Computed values

| crystal | case | functional | remark | ⁷¹Ga C_Q [MHz] |
|---|---|---|---|---|
| amorphous InGaZnO4 of low density (5.53 g/cm³) | Ga atom (bonded to 5 O at 1.81 to 2.28 Å), defect-free, quenched sample 7 | r2SCAN with semicore states | such values missed their lab check; a learned potential made the glass | -18.1 |